Ti3MoCo2Si3 [Amm2], (010)-oriented surface, 10.7-Å-thick slab / r²SCAN / surface energy 2.74 J m⁻²
SrCuSeF [P4/nmm], (100) surface, 6.0 Å film / HSE06 / surface energy 0.64 J m⁻²
Ir3Ni [Pmmm], (110)-oriented surface, 4.4-Å-thick slab / PBEsol / surface energy 2.56 J m⁻²
ZrNi3Zn2 [P-3m1], (10-10)-oriented surface, 10.8-Å-thick slab / AM05 (remark: doubtful: it includes the strain energy of another functional's geometry) / surface energy 2.47 J m⁻²